Calculated properties

With r2SCAN, we obtain for SrCaOsH6 (F-43m) a computed maximum gap around the Fermi energy of 2.915 eV and a computed energy separation between the highest filled and lowest empty states of 2.915 eV.

With SevenNet-l3i5+D3(BJ) (machine-learned potential), we obtain for a neutral nitrogen-site vacancy in gallium nitride (36-atom cell, N-rich) a ΔEf of 4.92 eV.

With r2SCAN, we obtain for D022 Ni3V(100) surface (7.0 Å film) a workfunction of 4.79 eV.

With PBE+D3, we obtain for the (11-20) surface of AgGaNBr (R3m) (6.7 Å film) a computed minimum direct band gap of 0.997 eV.